With GGA-PBEsol, we obtain for MgCdHgTe3 (C2221) a lowest optical phonon frequency at Γ (imaginary shown as negative) of 19.85 cm^-1.